First-principles data

| compound | space group | case | theory | remark | result |
|---|---|---|---|---|---|
| CdZn3Se2Te2 | R3m, rhombohedral | - | PBEsol | - | m_e* 0.07 m0 |
| Y2TeSe(110) slab | P4mm, tetragonal | 11.6 Å thick | PBEsol | - | average nearest-neighbor distance ⟨d_NN⟩ 2.905 Å; distance between the top and bottom atomic planes of the slab 9.902 Å; minimum atomic pair distance r_min 2.779 Å |
| In8Al | - | thin (100)-oriented layer, ca. 10 Å thick, outermost indium exchanged for lead | optB88-vdW | doubtful | density of states within about 0.2 eV of the Fermi energy 0.500 states/eV per atom |
| InBiO4 | P2/c, monoclinic | point defect In(Bi)^×, calculated in a cell of 24 atoms | HSE06 | - | theoretical maximum gap around the Fermi energy 1.614 eV; theoretical HOMO-LUMO energy gap ΔE_HL 1.614 eV; net spin magnetisation per cell 2 μB; maximum local spin moment 0.842 μB |
| Ca3V2O8 | R-3m, rhombohedral | - | HLE17 | - | median optical transition energy 7.055 eV |
| NbMo4(100) slab | I4/m, tetragonal | 10.6 Å thick | r2SCAN | - | density of states within about 0.2 eV of the Fermi energy 0.869 states/eV per atom |
| tetrataenite (FeNi) | - | (110)-oriented surface, 8.7 Å thick | MEAM (force field) | - | specific surface energy 2.09 J/m² |
| La5PSb4(100) slab | I4/mmm, tetragonal | 9.0 Å thick | PET-MAD-S 1.6 (machine-learned potential) | - | specific surface energy 0.98 J/m² |
| Pd3AgHg3 | C2/m, monoclinic | - | r2SCAN | - | volume per atom 17.7 A^3/atom |
| In2GaAlAs4 | I-42m | Sn substituting for Ga, 1 in 5 | HSE06 | doubtful: it includes the strain energy of another functional's geometry | substitutional energy 1.35 eV |
| RbCuO | I4/mmm, tetragonal | point defect Cd(Cu), 1-in-12 replacement | r2SCAN | - | theoretical maximum gap around the Fermi energy 0.495 eV; theoretical HOMO-LUMO energy gap ΔE_HL 0.288 eV |
| NbCoNiAl(110) slab | F-43m, cubic | 4.2 Å thick | PBEsol | - | magnetic moment 0.14 μB/atom |